At the r2SCAN meta-GGA level, SrLaRh$_{5}$As$_{2}$ (strontium lanthanum rhodium arsenide) [P4/mmm, No. 123] shows a unscreened plasma energy of free electrons of 3.72 eV, a least unscreened plasma energy over polarisations of 3.32 eV, a lowest plasmon of 12.84 eV, a plasmonic quality −ε1/ε2 at 633 nm of 0.33, a sunlight absorbed by an opaque piece of 41 % and a daylight through a 10 nm film of 29 %.
At the r2SCAN meta-GGA level, BaAu3Ge [P4/nmm] shows a unscreened plasma energy of free electrons of 4.75 eV, a least unscreened plasma energy over polarisations of 4.21 eV, a plasmonic quality −ε1/ε2 at 633 nm of 0.13, a sunlight absorbed by an opaque piece of 44 %, a daylight through a 10 nm film of 31 % and a mean interband ε2 from 800 to 2500 nm of 18.
At the r2SCAN meta-GGA level, SmIr$_{2}$P$_{2}$ (samarium iridium phosphide) [P4/nmm, No. 129] shows a states at the Fermi level per eV per atom of its element (Sm 5d) of 0.39, a states at the Fermi level per eV per atom of its element (Ir 5d) of 0.27 and a states at the Fermi level per eV per atom of its element (P 3p) of 0.19.
According to r2SCAN meta-GGA, Pd6ZnAl [Cmmm] has a nearest neighbours (Pd–Al) of 2.52 Å and a nearest neighbours (Pd–Zn) of 2.54 Å.
According to r2SCAN meta-GGA, SrAg$_{4}$Sn$_{2}$ intermetallic [P4$_{2}$/mnm, No. 136] has a resistivity times mean free path along worst axis of 19.6 ×10⁻¹⁶ Ω m².
At the r2SCAN meta-GGA level, MgGa$_{2}$Sn$_{2}$ intermetallic [P4/mbm, No. 127] shows a width of hyperbolic range of 0.00 eV and a mean interband ε2 from 800 to 2500 nm of 88.
At the HSE06 hybrid DFT level, AgNiAuO$_{4}$ (silver nickel gold oxide) [Imma, No. 74] shows a calculated band gap of 0.23 eV.
At the r2SCAN+rVV10 level, BaAuCrTe$_{3}$ (barium gold chromium telluride) [P2$_{1}$/m, No. 11] shows a mean Bader charge (Ba) of 1.37 e, a mean Bader charge (Au) of -0.31 e, a mean Bader charge (Cr) of 1.05 e and a mean Bader charge (Te) of -0.71 e.